Computed values

r2SCAN+rVV10 predicts that KLuSnO4 (Pmmn) has a calculated band gap of 2.65 eV.
VASP (PBE, half hole) gives the silicon dimer terminated by H2N– (left) and –CH3 (right) a Si(2p) core-electron binding energy shift at the left atom of 0.69 eV and a Si 2p binding energy shift of the right atom of 0.35 eV.
an independent-particle absorption spectrum (r2SCAN+rVV10, shifted to HSE06's gap) gives GaAsO4 (P-421m) (gap: HSE06, wavelength: 589, thickness: 500) a calculated absorption onset offset E_onset − Eg of 0.80 eV, a spread of the absorption onset energy E_onset between polarisations of 0.77 eV, an abs. coeff. (589 nm) of 0.00 per μm, a theoretical maximum solar cell efficiency for a film 500 nm thick of 1.0 %, a refractive index at 589 nm of 2.02 and a birefringence at 589 nm of 0.055.
r²SCAN gives Al2Fe (Fm-3m) a V/N of 16.2 Å³ per atom.
optB86b-vdW predicts that Li4Rb2O3 (I4/mmm) has a theoretical density of 3.50 g/cm^3 and an E_compound − E_competing phases of 31 meV per atom.
r2SCAN+rVV10 gives LiGaO2 (Pmc21) a formation energy from the elements of -2.24 eV atom⁻¹.
r2SCAN+rVV10 gives Pt2CsP2 (I4/mmm) a theoretical density of 8.13 g/cm^3, an E_compound − E_competing phases of 135 meV per atom, a cohesive energy Ec of 4.57 eV atom⁻¹ and a total DOS at the Fermi energy of 0.41 per eV per atom.
GGA-PBE gives Ag2BaAs2 (I4/mmm) a theoretical density of 6.97 g/cm^3, an E_compound − E_competing phases of 1 meV per atom, a cohesive energy Ec of 3.08 eV atom⁻¹ and a total DOS at the Fermi energy of 0.42 per eV per atom.
r2SCAN+rVV10 predicts that Cd2OBr2 (P-3m1) has a formation energy from the elements of -1.02 eV atom⁻¹.
HSE06 defect energies with mass action gives 50% WSe2-alloyed WS2:Nb (N_Nb = 10^20.66 cm⁻³, T_growth = 1000 °C, anion share = 0.7) a log10 of the hole concentration in cm⁻³ of 20.66, a log₁₀ solid solubility (cm⁻³) of 20.75 and a dopant supersaturation of -0.0619 eV.
Our DFT code (PBEsol) predicts that Si: the Si(001) surface with 3 Al and 1 O added, structure f76411 has an E_rel (start = 0) of 0.09 eV.
r²SCAN predicts that UCaSi(001) (P4/nmm) has a surface energy per unit area of 0.50 J/m2.
r²SCAN predicts that CdAu5Ti(001) (Cm) (remark: on the Au side of (001), nearest to Au) has an activation barrier Ea for dissociative adsorption of H2(g) calculated with the r2SCAN functional of 0.43 eV, a H2 dissociation TS energy (r2SCAN) of 0.34 eV and an adsorption energy ΔE_ads of H2 dissociated into neighboring fragments, calculated with r2SCAN of 0.13 eV.
HSE06 with charge correction, and PBE+U band edges corrected to HSE06 predicts that Cd in Al18Ga12In6N36 has an EPL of 2.36 eV.
HSE06 defect energies in mass action predicts that InSe doped to 10^17.28 atoms/cm³ with cadmium and to 10^20.5 atoms/cm³ with tellurium (grown at 650 °C, anion share 0.71) has a log10 of the hole concentration in cm⁻³ of 16.66, a log₁₀ of the charge carried by compensating defects in e per cm³ of 16.48, a log₁₀ solid solubility (cm⁻³) of 17.49 and a dopant supersaturation of -0.0587 eV.
r²SCAN gives TiHfGe2S2 (P4/nmm) a formation energy from the elements of -1.07 eV atom⁻¹.
GGA-PBE gives Ni2MgCa2 (R-3) a total magnetic moment per atom of 0.00 Bohr magnetons per atom.
As measured, Mg3As2 (phase not stated) has a formation enthalpy of -371.5 kJ/mol, or -0.7701 eV/atom (298 K). r²SCAN gives Mg3As2 (P-4m2) a formation energy from the elements of -0.72 eV atom⁻¹.
HSE06+D3 predicts that SnBeI4 (Cm) has a total magnetic moment per atom of 0.00 Bohr magnetons per atom.
r2SCAN+rVV10 predicts that the (001) surface of Li2BaI4 (P4/nbm) has a surface energy per unit area of 0.20 J/m2.
r²SCAN predicts that SnPt2Ta2Mg (P-4m2) has a V/N of 19.8 Å³ per atom.
r2SCAN+U predicts that Sr2FeTiO6 (Fm-3m) has a theoretical density of 5.31 g/cm^3, an E_compound − E_competing phases of 36 meV per atom and a total DOS at the Fermi energy of 0.13 per eV per atom.
r2SCAN, with faces that a learned potential relaxed and DFT didn't gives HfPbS3 (Pnma) a 5 nm particle formation energy from slabs optimized with a machine learning potential rather than DFT of -1.277 eV atom⁻¹.
PBE0 gives Cs6LaScAs4O16 (C2/m) a total magnetic moment per atom of 0.00 Bohr magnetons per atom.